(110) RuMnTa$_{2}$ surface [P4/mmm], 6.5 Å thick by r2SCAN meta-GGA (remark: doubtful: it includes the strain energy of another functional's geometry) => specific surface energy 2.7 J/m^2
Pb2HgO2Cl2 [C2/m], (110) surface, 11.0 Å film by r2SCAN meta-GGA => specific surface energy 0.4 J/m^2
(001) Ni$_{4}$CaGe$_{6}$ surface [I$\bar{4}$2m], 4.4 Å thick by DFT (PBEsol) => specific surface energy 1.1 J/m^2
(100) AgRh$_{2}$Zr$_{2}$ surface [P4/mbm], 11.2 Å thick by SCAN+rVV10 (remark: doubtful: it includes the strain energy of another functional's geometry) => specific surface energy 2.2 J/m^2
(001) Pt$_{2}$W surface [Cmcm], 9.0 Å thick by EAM (force field) => specific surface energy 2.0 J/m^2
TaNb3C2 [Pmn21], (100) surface, 7.7 Å film by HSE06 hybrid DFT (remark: doubtful: it includes the strain energy of another functional's geometry) => specific surface energy 3.5 J/m^2
(101) BiLu$_{2}$O$_{2}$ surface [I4/mmm], 7.2 Å thick by r²SCAN+D3(BJ)-ATM => specific surface energy 1.2 J/m^2
(11$\bar{2}$0) ordered Cd$_{0.25}$Zn$_{0.75}$Se$_{0.75}$Te$_{0.25}$ surface [P3m1], 10.3 Å thick by PET-OMat-S (machine-learned potential) => specific surface energy 0.1 J/m^2
Sc7Co2Se2 [Imm2], (010) surface, 13.8 Å film by DFT-LDA (remark: doubtful: it includes the strain energy of another functional's geometry) => specific surface energy 1.9 J/m^2
(101) Co$_{5}$BSi$_{2}$ surface [I4/mcm], 5.8 Å thick by r2SCAN meta-GGA => specific surface energy 2.1 J/m^2
ScAgGe [P-6m2], (11-20) surface, 8.6 Å film by HSE06 hybrid DFT (remark: doubtful: it includes the strain energy of another functional's geometry) => specific surface energy 1.3 J/m^2
InSn2 [I4/mmm], (001) surface, 22.1 Å film by r2SCAN meta-GGA => specific surface energy 0.3 J/m^2
(101) Co$_{4}$LaCaP$_{4}$ surface [P4/mmm], 3.5 Å thick by HSEsol (remark: doubtful: it includes the strain energy of another functional's geometry) => specific surface energy 1.3 J/m^2
(10$\bar{1}$0) RhHfAs surface [P$\bar{6}$2m], 11.4 Å thick by r²SCAN+D3(BJ)-ATM => specific surface energy 2.2 J/m^2
(010) TiInAgS$_{3}$ surface [Cmcm], 7.6 Å thick by DFT (PBEsol) => specific surface energy 0.5 J/m^2
(10$\bar{1}$0) Sn$_{4}$CuAuCo$_{2}$ surface [P$\bar{3}$m1], 10.5 Å thick by TM (remark: doubtful: it includes the strain energy of another functional's geometry) => specific surface energy 1.3 J/m^2
(11$\bar{2}$0) TlGeSbBr$_{6}$ surface [P312], 10.7 Å thick by HSE06 hybrid DFT => specific surface energy 0.1 J/m^2
Rh3Co4 [R-3m], (11-20) surface, 6.5 Å film by GAM (remark: doubtful: it includes the strain energy of another functional's geometry) => specific surface energy 2.3 J/m^2
Pt2Sn5 [R-3m], (10-11) surface, 11.7 Å film by PET-MAD-S 1.6 (machine-learned potential) => specific surface energy 0.7 J/m^2
Ti3Ag [P4/nmm], (100) surface, 8.6 Å film by DFT (PBEsol) => specific surface energy 2.0 J/m^2
InAl2As3 [Cc], (010) surface, 12.3 Å film by r²SCAN+D4 => specific surface energy 0.8 J/m^2
(110) Ag$_{4}$Sc surface [I4/m], 13.8 Å thick by AM05 (remark: doubtful: it includes the strain energy of another functional's geometry) => specific surface energy 1.5 J/m^2
(001) TiErSi surface [P4/nmm], 7.5 Å thick by r2SCAN meta-GGA (remark: doubtful: the cell isn't fully relaxed) => specific surface energy 0.7 J/m^2
(100) RhFeBaP$_{2}$ surface [I$\bar{4}$m2], 3.8 Å thick by r2SCAN meta-GGA => specific surface energy 1.1 J/m^2